Simulation summary

ZnInGaO4 (indium gallium zinc oxide) (R3m), strontium on the indium site, ordered approximant, 1e20 defects/cc, each with charge -1, excl. free-carrier scattering, directional avg. by HSE06 (partly with r2SCAN force constants) + T-matrix and Boltzmann transport (remark: the same calculation in r2SCAN missed its lab check on dopants that give free carriers; the defect's scattering is probably a little low; the real, disordered material conducts heat much less well) => lattice contribution to thermal conductivity at 300 K including boundary scattering with Lb = 20 nm 5.64 W/m·K, lattice contribution to thermal conductivity at 300 K including boundary scattering with Lb = 100 nm 10.0 W/m·K, lattice contribution to thermal conductivity at 300 K including boundary scattering with Lb = 1000 nm 16.6 W/m·K
AlSb (aluminum antimonide), hafnium on the aluminum site, charge state +1, free-carrier scattering neglected, defect concentration 1 × 10²⁰ cm⁻³ by r2SCAN + T-matrix and Boltzmann transport (remark: this method missed its lab check on dopants that give free carriers; the defect's scattering is probably a little low) => κ_lat at 300 K with the defect modeled as a pure force-constant perturbation 27.0 W/m·K
ZnO (zinc oxide), nitrogen on the oxygen site, q = +1, S = 2/2, without phonon–carrier scattering, n_def = 1×10²⁰ cm⁻³ by HSE06 (partly with r2SCAN force constants) + T-matrix and Boltzmann transport (remark: the same calculation in r2SCAN missed its lab check on dopants that give free carriers; the defect's scattering is probably a little low; leaves out scattering by the defect's spin or reorientation; from a small supercell, whose images affect the defect strongly) => κ_lat perpendicular to c at 300 K 23.3 W/m·K, c-axis lattice thermal conductivity κL at 300 K 27.7 W/m·K
beta-silicon nitride (P63/m), boron on the silicon site, 1 × 10²⁰ cm⁻³ neutral defects, each with 1 unpaired spin by HSE06 (partly with r2SCAN force constants) + T-matrix and Boltzmann transport (remark: the same calculation in r2SCAN missed its lab check; leaves out scattering by the defect's spin or reorientation; this method makes the pure crystal's conductivity far too high) => κ_lat perpendicular to c at 300 K 110 W/m·K, c-axis lattice thermal conductivity κL at 300 K 227 W/m·K